Calculated properties

We ran PBEsol on ZrHfN2 [P4/mmm] and found that its formation energy is -1.97 eV/atom. We ran PBE on HfTaN<sub>2</sub> [P-6m2] and found that its formation energy is -1.58 eV/atom. When Ge<sub>2</sub>BiSbTe<sub>5</sub> [P1] (ordered, space group P1, 67% unlike pairs) is calculated with SevenNet-l3i5 (machine-learned potential), the formation energy is -0.11 eV/atom. We ran PBEsol on AuSbTe<sub>2</sub> [P3m1] and found that its formation energy is 0.16 eV/atom.